DFT results

BiRuS (P21/c) | r²SCAN | hole polaron binding energy (Fröhlich model) 6 meV | Fröhlich binding energy for electrons 6 meV
monoclinic Cu6Sn5 (C2/c) | r²SCAN | vibrational Helmholtz free energy at 50 K 22 meV atom⁻¹ | vibrational Helmholtz free energy at 100 K 17 meV atom⁻¹ | vibrational Helmholtz free energy at 200 K -8 meV atom⁻¹ | vibrational Helmholtz free energy at 298 K -44 meV atom⁻¹ | vibrational Helmholtz free energy at 600 K -198 meV atom⁻¹ | vibrational Helmholtz free energy at 1000 K -463 meV atom⁻¹